{"formula": "reaction Ir(acac)(CO)2* → Ir(CH3C(O)CC(CH3)O)(CO)2* + H* on Ir(111) precovered with 5.0 O per nm²", "case": "1.61 nm² cell, acac: acetylacetonate", "xc": "rev-vdW-DF2", "remark": "this method puts whole depositions too far uphill", "reaction energy (each species adsorbed separately) [eV]": -0.14}
{"formula": "clean Mo(110) surface", "case": "reaction MoO2Cl2 → MoO2Cl* + Cl* at a full inhibitor layer of HCOOH (bound by HCOOH → CHO2* + ½ H2; 7.2 per nm²), supercell area of 1.54 nm²", "xc": "optB88-vdW//r2SCAN+rVV10", "remark": "not checked against measurements", "reaction energy (from the separated reactants to the adsorbed products) [eV]": 0.45}
{"formula": "Sc(C2H5)I2* + H* -> ScI2* + C2H6* on Al/Sc-terminated Al3Sc (111)", "xc": "RPBE//rev-vdW-DF2", "remark": "this method puts whole depositions too far uphill", "reaction energy (each species adsorbed separately) [eV]": -0.30}
{"formula": "the reaction Ni(tmeda)Cl2* → Ni(CH3N(CH3)CH2CHN(CH3)CH3)Cl2* + H* on Si-terminated NiSi2(111)", "case": "tmeda: tetramethylethylenediamine", "xc": "RPBE//rev-vdW-DF2", "remark": "this method puts whole depositions too far uphill; may be bound too weakly, as this method favours another spin", "reaction energy (each species adsorbed separately) [eV]": 1.14}
{"formula": "β-Si3N4(0001) surface with OH and NH densities of 6.0 and 6.0 nm⁻², respectively", "case": "reaction O-H* + HfI4 → O-HfI3* + HI, supercell area of 1.50 nm²", "xc": "optB88-vdW//r2SCAN+rVV10", "remark": "not checked against measurements; the slab has a lower form", "reaction energy (from the separated reactants to the adsorbed products) [eV]": -0.95, "reaction energy (from the separated reactants to the separated products) [eV]": -0.48, "desorption energy of the gaseous product [eV]": 0.47}
{"formula": "scission of surface-bound Rh(PF3)4 into surface-bound Rh(PF3)3 and PF3 on Rh(111)", "xc": "rev-vdW-DF2", "remark": "this method puts whole depositions too far uphill; a bond is so stretched that an adsorbate may be little more than its pieces", "reaction energy (each species adsorbed separately) [eV]": -1.59}
{"formula": "H-terminated Si(110) (one H per top-layer Si atom)", "case": "reaction Si-H* + SnCl4 → Si-SnCl3* + HCl, supercell area of 1.25 nm²", "xc": "HSE06-D3(BJ)//r2SCAN+rVV10", "remark": "not checked against measurements", "reaction energy (from the separated reactants to the adsorbed products) [eV]": -0.61, "reaction energy (from the separated reactants to the separated products) [eV]": -0.33, "desorption energy of the gaseous product [eV]": 0.28}
{"formula": "formation of HCHO* and an adsorbed hydrogen atom from CH3O* on silicon-terminated C49-type TiSi2(021) (Miller indices for a < c < b)", "xc": "r2SCAN+rVV10//rev-vdW-DF2", "remark": "not checked against measurements; the surface itself rearranges", "reaction energy (each species adsorbed separately) [eV]": 0.37}
{"formula": "W(OH)_ads + H_ads -> W_ads + H2O_ads on t-WSi2(112) (Si-terminated)", "xc": "optB88-vdW//rev-vdW-DF2", "remark": "this method puts whole depositions too far uphill", "reaction energy (each species adsorbed separately) [eV]": 2.19}
{"formula": "amorphous HfO2 with 6.7 OH/nm²", "case": "reaction O-H* + HfCl4 → O-HfCl3* + HCl at a full inhibitor layer of HCOOH (bound by HCOOH + OH* → CHO2* + H2O; 6.7 per nm²), less one molecule per cell,, supercell area of 1.19 nm²", "xc": "optB88-vdW//r2SCAN+rVV10", "remark": "not checked against measurements; one patch of a glass that a learned potential made; other bonds change too", "reaction energy (from the separated reactants to the separated products) [eV]": -0.02}
{"formula": "amorphous AlN", "case": "reaction Al-N + HCl → Al-Cl + H-N of one molecule with one Al-N bond, at one 1.9 Å bond picked as typical, with the attacked Al bonded to 4 N, and the leaving N to 4 Al at angles of 112°, 116° and 121° to the bond", "xc": "r2SCAN on r2SCAN+rVV10 geometries", "remark": "the same calculation in r2SCAN+rVV10 missed its lab check on reaction energies; a learned potential made the glass; other bonds change too; the search is unsure in glasses with a metal; the molecule falls apart with no barrier; the attacked bond doesn't fully break", "reaction energy (from the free gas and the empty glass, negative if favourable) [eV]": 2.87}
{"formula": "the reaction CH3CCH* → CH2CCH* + H* on W(110)", "xc": "rev-vdW-DF2", "remark": "not checked against measurements", "reaction energy (each species adsorbed separately) [eV]": 0.09}